First-principles data

Crystal, Case, Theory, Remark, Grafting energy per molecule from the vapour onto the ungrafted surface (favourable when negative) [eV]
bare m-ZrO2(001) surface, "ordered monolayer of the phosphonic acid C4H11O3P (R-PO(OH)2 → RPO3H* + H*, R = butyl, H* on a surface anion), 3.73 molecules per nm², 1 per cell", r2SCAN+rVV10 on rev-vdW-DF2 geometries, not checked against measurements; the surface may rebuild to a lower form, -3.83